DFT results

| Compound | Symmetry | System | Functional | Remark | Result |
|---|---|---|---|---|---|
| YPtPdIn | F-43m | - | DFT-PBEsol | without LO-TO splitting | top optical phonon 179 cm⁻¹ |
| SnGeS2 | Pm | - | r2SCAN+rVV10 | - | lattice constant a 4.638 Å; lattice constant b 3.767 Å; lattice constant c 5.678 Å; density 4.559 g/cm³; mean distance to the nearest neighbour 2.488 Å; β of the conventional cell 110.3 ° |
| Nb2Pd | I4/mcm | - | hybrid DFT (HSE06) | - | energy of formation -0.1 eV per atom |
| Mg-Nb-Ga compound MgNbGa2 | P4/mmm | on the lattice of MgZrGa2 | SOGGA | - | lowest optical phonon at the zone centre (negative if imaginary) 132.6 cm⁻¹ |
| BaLi4As2 | R-3m | - | hybrid DFT (HSE06) | - | mean electron mass 0.41 electron masses |
| Al4N2PAs | Pm | - | DFT-PBEsol | - | volume 15 Å³ per atom |
| CsIn2 | Imma | - | DFT (LDA) | - | lowest optical phonon at the zone centre (negative if imaginary) 41.51 cm⁻¹ |
| La-Pt-Al compound LaPtAl3 | I4mm | - | PET-OMAD-S (machine-learned potential) | - | bulk modulus 89 GPa |
| zirconium tin platinum selenide (ZrSnPtSe6) | Cm | - | DFT (r2SCAN) | - | mean electron mass 0.75 electron masses |
| CoNiGeSi | Pmn21 | - | PET-OMat-S (machine-learned potential) | - | volume 13 Å³ per atom |
| NbZrS3Te | P3m1 | - | DFT (LDA) | - | density of states within about 0.2 eV of the Fermi level 0.571 states/eV per atom |
| Ruddlesden-Popper barium orthostannate | - | - | DD-RSH-CAM | - | calculated band gap 5.7 eV |